Computed values

Calculations on ordered In0.5Al0.5P in R-3m with DFT-PBEsol yield a crystal density of 4.668 g/cm^3, a mean distance to the closest neighbouring atom of 2.581 Å, a unit-cell parameter a of 3.716 Å, a cell length c of 18.18 Å and an average of the 6 shortest interatomic distances from the Al site of 2.532 Å. With DFT-PBE, we obtain for NbTa2C3 in I4/mmm a mean density of states in a window of roughly ±0.2 eV centred on EF of 0.287 states/eV per atom. Calculations on ordered Ta0.5Nb0.5Ag in P4/mmm with DFT-PBEsol (remark: doubtful) yield a mean density of states in a window of roughly ±0.2 eV centred on EF of 0.917 states/eV per atom. Calculations on KI in Fm-3m (on the lattice of RbI) with GW (G0W0@PBE) yield a calculated minimum direct band gap of 5.847 eV. As measured, unstrained KI (B1 (NaCl-type), Fm-3m) has a band gap of 6.2 eV. With DFT-PBEsol, we obtain for AuIn2 in Fm-3m (-0.8% biaxial strain in the (001) plane) an electron-phonon resistivity at 300 K of 7.7 μΩ·cm. In the lab, unstrained AuIn2 (Fm-3m) shows a resistivity of 6.3 μΩ cm (273 K). Calculations on rutile germanium(IV) oxide (at 12 GPa) with DFT-PBE yield a me* of 0.24 m_e. Calculations on SnAuY in P6_3mc (on the lattice of YAuGe) with DFT (r2SCAN) yield a mean density of states in a window of roughly ±0.2 eV centred on EF of 0.124 states/eV per atom. With PET-OMAD-S (machine-learned potential), we obtain for zinc-blende gallium monophosphide in F-43m a bulk modulus B of 78 GPa. Experiment gives it a bulk modulus of 91.43 GPa.